crystal  functional  length of the Zr-P bond to the dissociating ligand before dissociation [angstrom]  summed Wiberg-Mayer bond order to the departing ligand  relaxed force constant of the breaking bond [N/m]  q_Bader(leaving ligand) in the reactant [e]  vertical bond dissociation energy, electronic energy only [kJ/mol]
gas-phase reaction Zr(OMe)4(PH3) → Zr(OMe)4 + PH3  PBE0-D3(BJ)  3.184  0.17  7  0.04  29